DFT results

C16H22N2O4S (P1) by r²SCAN+rVV10 => energy separation between the two highest valence bands 0.95 eV
ordered Rb1.5Na0.5CeS3 (C2/m) by r²SCAN+rVV10 => energy separation between the two highest valence bands 0.00 eV
N2STe2Y4 (C2/m) by r²SCAN => energy separation between the two highest valence bands 0.44 eV
Ag2KPS4 (I-42m) by r²SCAN => energy separation between the two highest valence bands 0.89 eV
Na2ReN3 (Cmc21) by r²SCAN => energy separation between the two highest valence bands 0.00 eV
CeNORb (R3m) by r²SCAN => energy separation between the two highest valence bands 0.12 eV
rubidium yttrium actinium oxide Rb2YAcO4 (P2/m) by r²SCAN => energy separation between the two highest valence bands 0.17 eV
potassium copper thorium selenide KCuThSe3 (Cmcm) by r²SCAN+rVV10 => energy separation between the two highest valence bands 0.05 eV
cesium rubidium calcium fluoride Cs2RbCaF5 (Immm) by r²SCAN => energy separation between the two highest valence bands 0.01 eV
OSSrZn (Cmcm) by r²SCAN => energy separation between the two highest valence bands 0.34 eV
calcium copper zirconium sulfide Ca2Cu2ZrS5 (C2/m) by r²SCAN => energy separation between the two highest valence bands 0.07 eV
sodium samarium sulfide NaSmS2 (R-3m) by r²SCAN => energy separation between the two highest valence bands 0.00 eV
BrF2IRa2 (P4mm) by r²SCAN+rVV10 => energy separation between the two highest valence bands 0.00 eV
FSe2SrY (P4/nmm) by r²SCAN => energy separation between the two highest valence bands 0.00 eV
KTaI3Cl3 (R3m) by r²SCAN+rVV10 => energy separation between the two highest valence bands 0.00 eV
C7H2BrF4NO (P-1) by r²SCAN+rVV10 => energy separation between the two highest valence bands 0.00 eV
alumohydrocalcite (CaAl2(CO3)2(OH)4·4H2O) by r²SCAN+rVV10 => energy separation between the two highest valence bands 0.00 eV
Ca2GeTe3 (Immm) by r²SCAN+rVV10 => energy separation between the two highest valence bands 0.25 eV
calcium vanadium nitride Ca5VN5 (Pbcm) by r²SCAN => energy separation between the two highest valence bands 0.00 eV
sodium lithium zirconium oxide Na2Li2ZrO4 (C2/m) by r²SCAN => energy separation between the two highest valence bands 0.03 eV
potassium rhenium oxide K5ReO6 (C2/m) by r²SCAN => energy separation between the two highest valence bands 0.00 eV
Li4NiPdO6 (C2) by r²SCAN+U => energy separation between the two highest valence bands 0.25 eV
Ag2O7S2 (P-1) by r²SCAN => energy separation between the two highest valence bands 0.04 eV
cesium thulium telluride CsTm5Te8 (C2/m) by r²SCAN+rVV10 => energy separation between the two highest valence bands 0.01 eV